Simulation summary

| Crystal | System | Method | Remark | ²⁹Si isotropic hyperfine coupling constant [MHz] | Axial spin-dipolar term b of the ²⁹Si A-tensor (A∥ = a_iso + 2b) [MHz] |
|---|---|---|---|---|---|
| Si | molybdenum interstitial, charge +1, spin 1/2, about C3v symmetry, nucleus: Si with 4 Si at 2.35 to 2.46 Å and 1 Mo at 2.72 Å, 2.72 Å from the atom with the most spin, mean of 3 alike | PBEsol on HSE06 geometries | sensitive to the k-mesh; the isotropic part lacks core polarization | -3.98 | -4.98 |